Simulation summary

At the a collision-limit estimate on CCSD(T)//PBE0-D3(BJ) level, the gas-phase reaction SnCl3(iPr-amd) → SnCl3 + iPr-amd (iPr-amd: N,N'-diisopropylacetamidinato) (remark: not checked against measurements) shows an upper limit of log10 k∞ (k∞ in s⁻¹) at 200 °C of -16.5, an upper limit of log10 k∞ (k∞ in s⁻¹) at 300 °C of -10.0 and an upper limit of log10 k∞ (k∞ in s⁻¹) at 400 °C of -5.4.
At the HSE06-D3(BJ)//r2SCAN+rVV10 level, the reaction SiH2Cl2(g) → SiHCl2* + H* (dissociative adsorption; SiHCl2 goes to the Ge atom and H to the Si atom) at the two atoms of one dimer (bare Ge and bare Si) on 2×1 reconstruction of the clean Ge(001) surface (cell cross-section 2.56 nm² parallel to the surface) (remark: r2SCAN+rVV10 missed its lab check on barriers) shows an energy barrier measured from the adsorbed state of 0.57 eV, an apparent barrier referenced to separated reactants of -0.15 eV, a backward reaction barrier of 2.06 eV and an overall activation energy, largest rise from any state to a later one of 0.57 eV.
According to r2SCAN+rVV10//rev-vdW-DF2, BN* + * → B* + N* on Rh(211), with * a surface site (remark: the same calculation in rev-vdW-DF2 missed its lab check; the slab's lower magnetic state isn't used) has a forward activation barrier from the adsorbed reactant of 1.22 eV.
At the RPBE on r2SCAN+rVV10 geometries level, one Cd atom on free-standing graphene with a single C vacancy (remark: the same calculation in r2SCAN+rVV10 missed its lab check) shows an adsorption energy at the most stable site, relative to the isolated atom (positive = bound) of -0.03 eV, a transition-state energy for penetration relative to the free atom of 4.64 eV, an energy change from an adatom on the pristine sheet to the most stable site of -0.09 eV and a transition-state energy of through-layer migration, adatom on the pristine layer as reference of 4.52 eV.